Relaxed structures from a DFT study of the reaction MoO2Br2* → MoO2Br* + Br* on Mo(321) precovered with 7.2 CH3 per nm²

They can include metastable forms and reference structures, such as a clean host or a free molecule. Learned potentials proposed many of the starting structures, and made any amorphous part.

A slab (C8H24Mo66), relaxed in rev-vdW-DF2 with the first 30 atoms held:
98
Lattice="9.9571 0 0 -1.9914 11.1768 0 0 0 25" pbc="T T F"
Mo 0 0 6
Mo 7.966 1.863 6
Mo 5.974 3.726 6
Mo 3.983 5.588 6
Mo 1.991 7.451 6
Mo 0 9.314 6
Mo 2.987 0.532 6.841
Mo 0.996 2.395 6.841
Mo 8.961 4.258 6.841
Mo 6.97 6.121 6.841
Mo 4.978 7.983 6.841
Mo 2.987 9.846 6.841
Mo 5.974 1.065 7.683
Mo 3.983 2.927 7.683
Mo 1.991 4.79 7.683
Mo 0 6.653 7.683
Mo 7.966 8.516 7.683
Mo 5.974 10.379 7.683
Mo 8.961 1.597 8.525
Mo 6.97 3.46 8.525
Mo 4.978 5.322 8.525
Mo 2.987 7.185 8.525
Mo 0.996 9.048 8.525
Mo -0.996 10.911 8.525
Mo 3.983 0.266 9.366
Mo 1.991 2.129 9.366
Mo 0 3.992 9.366
Mo 7.966 5.854 9.366
Mo 5.974 7.717 9.366
Mo 3.983 9.58 9.366
Mo 6.985 0.805 10.207
Mo 4.985 2.668 10.219
Mo 3.005 4.527 10.22
Mo 1.005 6.395 10.226
Mo -0.975 8.242 10.212
Mo 6.986 10.117 10.222
Mo 6 5.063 11.036
Mo 4.024 6.904 11.049
Mo 0.017 1.318 11.067
Mo 7.992 3.178 11.069
Mo 2.019 8.773 11.066
Mo 0.036 10.605 11.056
Mo 2.985 1.849 11.882
Mo 1.017 3.7 11.886
Mo -0.978 5.58 11.918
Mo 6.992 7.471 11.888
Mo 5.005 9.324 11.852
Mo 2.978 11.176 11.906
Mo 5.976 2.4 12.694
Mo 2.035 6.021 12.749
Mo 7.978 9.828 12.741
Mo 7.926 0.495 12.771
Mo 4.026 4.227 12.775
Mo 0.014 7.966 12.827
Mo 0.974 1.057 13.434
Mo 3.015 8.522 13.426
Mo 6.968 4.87 13.503
Mo 5.008 6.705 13.457
Mo 8.896 2.977 13.604
Mo 1.045 10.413 13.632
Mo 1.907 3.422 14.229
Mo 3.942 1.525 14.335
Mo -0.035 5.3 14.26
Mo 4.025 10.966 14.323
Mo 7.923 7.227 14.392
Mo 5.887 9.046 14.351
H 0.501 7.656 14.808
C 1.242 8.524 14.904
H 2.183 7.93 15.195
C 0.299 1.998 15.426
C 7.622 3.691 15.416
H 6.657 4.293 15.489
H 0.449 0.917 15.649
H 7.295 2.691 15.703
C 2.821 0.086 15.855
H 9.269 2.212 15.861
H 0.938 8.964 15.865
H 7.177 9.911 15.905
C 7.548 8.856 15.981
H -1.315 9.001 15.97
H -0.183 10.866 16.017
C 5.477 1.248 16.052
H 5.223 2.333 16.113
H 1.023 2.557 16.087
H 2.759 1.136 16.242
H 6.579 1.222 16.161
H 8.245 4.087 16.227
C -0.889 6.366 16.204
C 4.611 9.637 16.19
H 4.819 8.55 16.343
H -0.162 5.516 16.388
H 3.522 9.703 16.372
H 1.515 10.728 16.527
H -0.422 7.211 16.728
H 8.163 6.066 16.762
H 5.052 0.745 16.933
H 7.244 8.474 16.969
H 5.129 10.199 16.983
